First-principles data

copper aluminum diselenide in #84 by r²SCAN + SOC → hole-band spin splitting 0.00 meV, VB spin-splitting coefficient α 0.00 eV Å, spin splitting of the conduction band 0.00 meV, conduction-band spin-splitting coefficient α 0.00 eV Å
Ca2Bi2O5 in #14 by r²SCAN + SOC → hole-band spin splitting 0.00 meV, VB spin-splitting coefficient α 0.00 eV Å, spin splitting of the conduction band 0.00 meV, conduction-band spin-splitting coefficient α 0.00 eV Å
CaAg2SiSe4 in #23 by r²SCAN + SOC → hole-band spin splitting 0.00 meV, VB spin-splitting coefficient α 0.06 eV Å, spin splitting of the conduction band 0.00 meV
Cs2PdSe2 in #71 by r²SCAN + SOC → hole-band spin splitting 0.00 meV, VB spin-splitting coefficient α 0.00 eV Å, spin splitting of the conduction band 0.00 meV, conduction-band spin-splitting coefficient α 0.00 eV Å
Ga3HfBr7 in #8 by r²SCAN + SOC → hole-band spin splitting 19 meV, spin splitting of the conduction band 80 meV
K2BiAlTe4 in #121 by r²SCAN + SOC → hole-band spin splitting 4 meV, spin splitting of the conduction band 180 meV
Cs3SrHg2F9 in P-3m1 by r²SCAN + SOC → hole-band spin splitting 0.00 meV, VB spin-splitting coefficient α 0.00 eV Å, spin splitting of the conduction band 0.00 meV, conduction-band spin-splitting coefficient α 0.00 eV Å
AgGa2VO6 in #15 by r²SCAN + SOC → hole-band spin splitting 0.00 meV, VB spin-splitting coefficient α 0.00 eV Å, spin splitting of the conduction band 0.00 meV, conduction-band spin-splitting coefficient α 0.00 eV Å